GGA-PBEsol run on CdZnSe2 [P3m1] finished: volume = 25.3 Å^3/atom
GGA-PBEsol run on AgNi2VS4 [P-42m], (001)-plane biaxial strain: -1% finished: spin polarisation near the Fermi level = -42.70 %, largest on-site spin moment = 0.494 μB, MAE per atom (> 0 for easy axis) = 0.040 meV/atom, magnetocrystalline anisotropy constant K (K > 0 for an easy axis) = 0.328 MJ/m³, orbital magnetic moment μL of the most magnetic species = 0.053 μB, ΔE vs. the undeformed cell = 1.293 meV/atom
HSE06+D3 run on SeS [P1], (001)-plane biaxial strain: +2% (remark: doubtful) finished: reciprocal of the direction-averaged inverse hole effective mass = 0.867 mₑ
TPSS run on Ag9Cu [P4/m] finished: mean density of states in a window of roughly ±0.2 eV centred on EF = 0.268 states/eV per atom